Calculated properties

rutile HfO$_2$, (001) surface plane, 8.0 Å thick layer by MACE-MPA-0 (machine-learned potential) → surface energy σ 2.04 J/m²
MoSeTe [P6$_3$mc] by DFT-LDA → c$_{13}$ 14.89 GPa, c$_{33}$ 55.15 GPa, c$_{44}$ 20.82 GPa, ν$_{VRH}$ 0.209